Calculated properties

* cyclo[C(CHCH)CHCHCHCHCH]* + O* → cyclo[C(CHC)CHCHCHCHCH]* + OH* on Ru(10$\bar{1}$5): RPBE//rev-vdW-DF2 reaction barrier referenced to the separately adsorbed reactants 1.37 eV
* reaction Mo(PhMe)2* + O* → Mo(PhMe)* + cyclo[C(CH3)(O)CHCHCHCHCH]* on Mo(110): optB88-vdW//rev-vdW-DF2 (remark: the same calculation in rev-vdW-DF2 missed its lab check; the path may rise further; only an estimate, as no saddle converged) reaction barrier referenced to the separately adsorbed reactants 1.24 eV